Simulation summary

With r2SCAN shifted to the HSE06 gap + spin-orbit coupling, we obtain for Cs1 I6 Ta1 [C2/c] a refractive index at long wavelengths of 2.60, an electronic permittivity of 6.78, a refractive index at 589 nm of 2.99, a birefringence at long wavelengths of 0.129, a birefringence at 589 nm of 0.177 and an onset of direct absorption at 1 per μm of 1.41 eV.